r2SCAN with HSE06 band edges predicts that a cadmium monovacancy (V_Cd) in Cd2 O1 Se1 in I4̄2d, tetragonal (remark: further charges may be stable) has a zero phonon line (hole capture at charge +3) of 0.44 eV and a relaxation energy (hole capture at charge +3) of 1.24 eV.